Calculations on Na3Fr2Br4Cl [C2/m] with DFT-PBEsol yield a formation energy per atom of -1.74 eV/atom.
With DFT-r2SCAN, we obtain for AlFeH6 [R-3] a cell volume per atom of 7.2 A^3/atom.
Calculations on orthorhombic PtSi [Pnma] (+1% uniaxial strain along [001]) with DFT-HSE06 yield a density of states N(E) averaged over approximately EF ± 0.2 eV of 0.181 states/eV per atom, a strain energy Es of 0.808 meV atom⁻¹ and an applied uniaxial stress (σ > 0 for tension) of 1.909 GPa.
With mBEEF, we obtain for Al3Cu2Ir [P-3m1] a cell volume per atom of 13.0 A^3/atom.
With optB86b-vdW, we obtain for HgAg2SiSe3Te [Cm] (ε_biax = +0.75% in the (001) plane) a density of states N(E) averaged over approximately EF ± 0.2 eV of 0.070 states/eV per atom.
Calculations on ZnCdMgTeSe2 [Pm] with WC (remark: doubtful: it includes the strain energy of another functional's geometry) yield an enthalpy of mixing ΔH_mix from the R3m end members MgCdZnTe3 and MgCdZnSe3 of 11.22 meV atom⁻¹.
With DFT-r2SCAN, we obtain for CNb2 [P-3m1] a cell parameter a of 3.133 Å, a lattice parameter c of 4.983 Å, a calculated density of 7.754 g/cc, a ⟨dNN⟩ of 2.197 Å and an average distance between Nb and its 3 nearest neighbours of 2.197 Å. When it is measured, a = 3.128, c = 4.974 Å (Mo2C type, pseudohexagonal) and the density is 7.85 g/cm³ (Mo2C type, x-ray).
Calculations on MoNi2 [P6/mmm] with BEEF-vdW yield a cell volume per atom of 12.5 A^3/atom.
Calculations on ZrCu4Te4 [I-42m] with PET-OMAD-S (machine-learned potential) yield a bulk elastic modulus of 58 GPa.
With MACE-MPA-0 (machine-learned potential), we obtain for CdMgO2 [R3m] (at 8 gigapascals) a cell volume per atom of 13.5 A^3/atom.
With SCAN+rVV10, we obtain for VMgI4 [R-3m] (uniaxial [11-20] strain of +3.6%, laterally clamped) a highest spin moment of any atom of 2.691 μB.
Calculations on Al3P2As [Imm2] with rVV10 yield a harmonic mean of the directional hole effective masses of 0.358 m_e.
Calculations on HfZrPtTe5S [Cm] with rVV10 yield a formation energy per atom of -0.66 eV/atom.
Calculations on NbTiPb2O6 [P4/mmm] ((001) in-plane biaxial strain of +2%, no out-of-plane cell relaxation) with PBEsol+DMFT yield a max. long-lived d moment (PM state) of 0.170 μB, a largest instantaneous d-shell moment m_inst of 1.451 μB and a quasiparticle mass renormalization of 1.258.
With PET-OMat-S (machine-learned potential), we obtain for Pt2YMgSi2 [P-3m1] a lowest optical-branch frequency at the BZ center (negative for an imaginary mode) of 62.41 1/cm.
With DFT-r2SCAN, we obtain for MoV2TaO6 [R3] (at 5 gigapascals) (remark: doubtful) a cell parameter a of 5.043 Å, a lattice parameter c of 14.63 Å, a calculated density of 7.342 g/cc and a ⟨dNN⟩ of 2.013 Å.
Calculations on Al3As2Sb [Imm2] with SCAN+rVV10 yield a formation energy per atom of -0.43 eV/atom.
Calculations on Al3MgBa [I-4m2] (-1% [100] uniaxial strain) with DFT-r2SCAN yield a cell volume per atom of 25.1 A^3/atom.
Calculations on In5NP3As [Imm2] (-2% [100] uniaxial strain) with GFN1-xTB (tight binding) (remark: without LO-TO splitting) yield an ω_max(Γ) of 392 1/cm.
Calculations on B6P2AsSb3 [P3m1] (ε_biax = -1.6% in the (10-10) plane) with HISS yield a theoretical direct band gap of 1.418 eV, a strain energy Es of 8.892 meV atom⁻¹ and a mean in-plane stress σ∥ (positive = tensile) of -6.250 GPa.
With HLE17, we obtain for SnHfCa2O6 [C2/m] (remark: doubtful) a harmonic mean of the directional hole effective masses of 2.736 m_e.
Calculations on BaRaPdO3 [C2/c] with r²SCAN+rVV10 yield a formation energy per atom of -2.18 eV/atom.
With DFT-r2SCAN, we obtain for ZnMgSeTe [Cc] (remark: without LO-TO splitting) an ω_max(Γ) of 288 1/cm.
Calculations on TiCuAl3 [I4mm] with optB88-vdW yield a cell volume per atom of 15.1 A^3/atom.